Calculations on ReRuIr4 in P2/m with DFT-PBEsol yield a mean distance from the Re site to its 12 nearest neighbours of 2.687 Å.